CaMgZn2O2S2 (#156), superlattice period 1 + 1; LAK (remark: doubtful: it includes the strain energy of another functional's geometry); ΔEf -1.94 eV atom⁻¹